r²SCAN gives YAgPb in #189 a crystal density of 9.09 g/cm³, an energy above the lowest-energy combination of other phases of 20 meV atom⁻¹, a cohesive energy of 3.77 eV atom⁻¹ and a total DOS at the Fermi energy of 0.13 per eV per atom.